Calculated properties

An O atom (bonded to 3 Ga; 3.02 Å from the defect) at an O vacancy with two H 3.5 and 4.1 Å away (charge 0; as two H on metals; the missing O was bonded to 1 In and 2 Ga; the metals nearest to the vacant site are Ga at 2.0 Å, In at 2.0 Å, Ga at 2.3 Å, In at 3.0 Å and In at 3.5 Å) in amorphous In-Ga oxide (In:Ga = 1:2) was studied in HSE06 on r2SCAN geometries (remark: such values missed their lab check; a learned potential made the glass), where its electric quadrupole coupling constant C_Q of the O-17 nucleus equals 5.57 MHz. Within HSE06 on r2SCAN geometries, an O atom (bonded to 3 Ga at 1.87 to 2.15 Å) in amorphous In-Ga-O with In:Ga = 1:5 (melt-quench model no. 7, without defects) (remark: such values missed their lab check; a learned potential made the glass) is found to have an electric quadrupole coupling constant C_Q of the O-17 nucleus of 3.22 MHz.